First-principles data

[DFT (r2SCAN)] Ga3Pt4MgSr2 in P-4m2: ω_p = 3.75 eV, √⟨v_F²⟩ = 5.13 ×10⁵ m/s, ρ_0λ product = 19.4 ×10⁻¹⁶ Ω m², plasma frequency along the direction where it is lowest = 3.70 eV, largest intraband plasma frequency = 3.77 eV, ρ × λ (best axis) = 17.5 ×10⁻¹⁶ Ω m²
[DFT (r2SCAN)] Sr2Rh4GaAs3 in P-4m2: bandwidth of hyperbolic dispersion = 0.00 eV, average interband ε₂ between 800 and 2500 nm = 38
[r2SCAN+rVV10] FeVSe2 in P-4m2: absorption cross section per particle volume (C_abs/V) for a small sphere immersed in water, 400 to 700 nm = 9.8 μm²/μm³, absorption cross section per particle volume (C_abs/V) for a small sphere immersed in water, 700 to 1350 nm = 4.0 μm²/μm³
[DFT (r2SCAN)] RuSrBa2O6 in Fm-3m: total magnetic moment per atom = 0.2 μB/atom
[DFT (r2SCAN)] Au4AgPd in P-1: 4d-projected local density of states at the Fermi level per eV per palladium atom = 0.35, 4d-projected local density of states at the Fermi level per eV per silver atom = 0.042, 5d-projected local density of states at the Fermi level per eV per gold atom = 0.085
[DFT (r2SCAN)] Au4Cu2Ca in I4/mmm: absorption cross section per particle volume (C_abs/V) for a small sphere immersed in water, 400 to 700 nm = 24 μm²/μm³, absorption cross section per particle volume (C_abs/V) for a small sphere immersed in water, 700 to 1350 nm = 4.0 μm²/μm³
[DFT (r2SCAN)] U2Na2SiO8F2 in I41/amd: G = 28.1 GPa, Young's modulus = 75.3 GPa, negative ratio of transverse to axial strain = 0.34, density = 5.33 g cm⁻³, bulk modulus of elasticity = 77.2 GPa, universal anisotropy index A^U = 3.5
[DFT (r2SCAN)] ordered CuSe0.5S0.5 in I-42d: ω_p = 4.96 eV, √⟨v_F²⟩ = 4.65 ×10⁵ m/s, ρ_0λ product = 10.2 ×10⁻¹⁶ Ω m², plasma frequency along the direction where it is lowest = 4.78 eV, largest intraband plasma frequency = 5.29 eV, ρ × λ (best axis) = 9.43 ×10⁻¹⁶ Ω m²
[r2SCAN+rVV10] WTaSe4 in P-6m2: per-atom electron population of the occupied Ta(5d) states = 3.9, per-atom electron population of the occupied W(5d) states = 5.0, tungsten 5d band centre (filled states only, Fermi level at zero) = -3.02 eV, per-atom electron population of the occupied Se(4p) states = 4.3, selenium 4p band centre (filled states only, Fermi level at zero) = -3.36 eV
[DFT (r2SCAN)] PdFeHf4 in P4/mcc: formation energy from the elements = -0.2 eV/atom
[r2SCAN+rVV10] lead(IV) sulfide (PbS2) in Pnnm: calculated direct gap E_g,dir with spin-orbit coupling included = 0.71 eV
[DFT (r2SCAN)] HgCa2LiF8 in P-1: total magnetic moment per atom = 0.1 μB/atom
[r2SCAN+rVV10] C6H20Br2N2O2 in P-1: C11 = 25.2 GPa, C12 = 13.6 GPa, C13 = 11.0 GPa, C22 = 31.9 GPa, C23 = 7.8 GPa, C33 = 30.1 GPa
[r2SCAN+rVV10] MnK2GeTe4 in I-42m: per-atom electron population of the occupied K(3p) states = 6.0, centre of gravity of the occupied K 3p states with respect to the top of the valence band = -13.91 eV, per-atom electron population of the occupied Mn(3d) states = 5.4, centre of gravity of the occupied Mn 3d states with respect to the top of the valence band = -2.85 eV, per-atom electron population of the occupied Ge(4s) states = 1.4, centre of gravity of the occupied Ge 4s states with respect to the top of the valence band = -8.92 eV
[r2SCAN+U] PuSrRb2Br6 in P21/c: depth of the opposite-spin VBM below the overall VBM = 4.38 eV, CBM offset between the two spin channels = 0.17 eV
[DFT (r2SCAN)] Sn2Au7Rb4 in R-3m: interband imaginary permittivity ε″ at 0.5 eV = 22, interband imaginary permittivity ε″ at 0.75 eV = 12, interband imaginary permittivity ε″ at 1 eV = 8.8, interband imaginary permittivity ε″ at 1.25 eV = 10, interband imaginary permittivity ε″ at 1.5 eV = 11, interband imaginary permittivity ε″ at 2 eV = 8.3